At the RPBE//r2SCAN+rVV10 level, the etch step (*Si)2SiI2 + HI(g) → (*Si)SiI3 + *SiH (HI breaking the Si-Si back bond; once the site has reacted with 1 HI) on Si(100)-2×1 with the dangling bond of every dimer atom saturated by one H (1.18 nm² cell) (remark: not checked against measurements) shows an adsorption energy before reaction (negative if bound) of 0.03 eV and a reaction energy (from the separated reactants to the product) of -0.14 eV. According to r2SCAN+rVV10, the reaction O-SiH(NMe2)(OH)* + H2O → O-SiH(OH)2* + HNMe2 (co-reactant's ligand exchange; following O-H* + SiH(NMe2)3 → O-SiH(NMe2)2* + HNMe2 and then O-SiH(NMe2)2* + H2O → O-SiH(NMe2)(OH)* + HNMe2; the grafted Si is bonded to one O of the surface) on (101)-oriented alpha-cristobalite SiO₂ with a silanol number of 4.9 OH/nm2 (all single silanols) (1.63 nm² cell) (remark: not checked against measurements) has an adsorption energy before reaction (negative if bound) of -0.90 eV, a reaction energy (from the separated reactants to the separated products) of 0.02 eV and a reaction energy (from the separated reactants to the separated products, at the best site found) of -0.52 eV. According to HSE06-D3(BJ)//r2SCAN+rVV10 with a CCSD(T) cluster correction, the reaction N-SiH2(NHtBu)* + NH2 → N-SiH2(NH2)* + NHtBu (ligand's substitution by a radical; following N-H* + SiH2(NHtBu)2 → N-SiH2(NHtBu)* + tBuNH2; the grafted Si is bonded to one NH of the surface) on NH₂/NH-terminated β-Si₃N₄(0001) (6.0 NH₂ nm⁻², 6.0 NH nm⁻²) (1.50 nm² cell) (remark: not checked against measurements; the surface has already gained unpaired spins) has an adsorption energy before reaction (negative if bound) of 0.01 eV. At the RPBE//r2SCAN+rVV10 level, the reaction Cl(g) + H* → HCl(g) (abstraction by a radical) at a surface C atom on H-passivated diamond(110) (1.07 nm² cell) (remark: not checked against measurements; the surface has already gained unpaired spins) shows an adsorption energy before reaction (negative if bound) of -1.11 eV. According to HSE06-D3(BJ)//r2SCAN+rVV10, the etch step Cl2(g) → Cl (held as an anion, near the surface but with no covalent bond to it) + Cl (on 1 Se) (Cl2 breaking its Cl-Cl bond) on monolayer WSe2 (1.51 nm² cell) (remark: not checked against measurements) has an adsorption energy before reaction (negative if bound) of -0.34 eV and a reaction energy (from the separated reactants to the product) of 0.78 eV. At the ωB97M-V//r2SCAN+rVV10 level, the reaction SiH3CH3(g) + H* → SiH2CH3* + H2(g) (exchange with a surface group; the two bonds swap partners) at a surface Ge atom on H-covered Ge(111) (1.25 nm² cell) (remark: not checked against measurements) shows an adsorption energy before reaction (negative if bound) of -0.22 eV, a reaction energy (from the separated reactants to the separated products) of -0.31 eV, a reaction energy (from the separated reactants to the adsorbed products, before desorption) of -0.35 eV and a desorption energy of the gaseous product of 0.04 eV. According to HSE06-D3(BJ)//r2SCAN+rVV10, the etch step H2O2(g) → H2O (near the surface, with no covalent bond to it) + O (on the site's neighbour Si and a further C), with the surface's Si-C parted (the first reaction of H2O2 near the C-Si back bond of (*Si)3CH) on hydrogen-terminated 4H-SiC(0001̄) with one C-H bond per top-layer C atom (0.98 nm² cell) (remark: not checked against measurements; on the hexagonally stacked one of this polytype's two terraces) has an adsorption energy before reaction (negative if bound) of -0.23 eV and a reaction energy (from the separated reactants to the product) of -2.21 eV. At the rev-vdW-DF2//r2SCAN+rVV10 level, the etch step CH3F(g) → CH3 (on 1 O) + F (on 3 Y) (CH3F breaking its C-F bond) on clean bixbyite-type Y₂O₃(111) (1.94 nm² cell) (remark: not checked against measurements) shows an adsorption energy before reaction (negative if bound) of -0.70 eV and a reaction energy (from the separated reactants to the product) of -2.81 eV. At the HSE06-D3(BJ)//r2SCAN+rVV10 level, the etch step (*Si)SiF3 + F2(g) → *SiF + SiF4(g) (F2 breaking the last Si-Si back bond; once the site has reacted with 2 F2) on Si₀.₅Ge₀.₅(100)(2×1) with one F per dimer atom (at a site where one Si atom starts bonded to F at 1.56, F at 1.59, F at 1.60, Si at 2.34 Å, 1.22 nm² cell) (remark: not checked against measurements; one random arrangement of the alloy) shows an adsorption energy before reaction (negative if bound) of -0.04 eV. At the r2SCAN+rVV10 level, the ligand transfer O* + COF2 → O-COF* + F*, which hands F to a top Sn atom (originally bonded to 5 O) on adsorbate-free rutile-type SnO₂(110) (1.29 nm² cell) (remark: not checked against measurements; sensitive to the slab's thickness) shows an adsorption energy before reaction (negative if bound) of -1.73 eV and a reaction energy (from the separated reactants to the product) of -2.64 eV. At the RPBE//r2SCAN+rVV10 level, the ligand transfer F* + Al(C2H5)3 → C2H5* + AlF(C2H5)2, which hands C2H5 to a top La atom (originally bonded to 9 F) on (0001) LaF₃ surface (1.33 nm² cell) (remark: not checked against measurements) shows an adsorption energy before reaction (negative if bound) of 0.01 eV, a reaction energy (from the separated reactants to the separated products) of 1.20 eV, a reaction energy (from the separated reactants to the adsorbed products, before desorption) of 1.11 eV and a desorption energy of the gaseous product of 0.08 eV. According to HSE06-D3(BJ)//r2SCAN+rVV10, the reaction H(g) + Cl* → HCl(g) (abstraction by a radical) at a surface C atom on otherwise H-covered 2×1 surface of diamond(001) (a neighbouring C bears H, 1.01 nm² cell) (remark: not checked against measurements) has an adsorption energy before reaction (negative if bound) of -0.02 eV, a reaction energy (from the separated reactants to the separated products) of -0.54 eV, a reaction energy (from the separated reactants to the adsorbed products, before desorption) of -0.72 eV and a desorption energy of the gaseous product of 0.18 eV.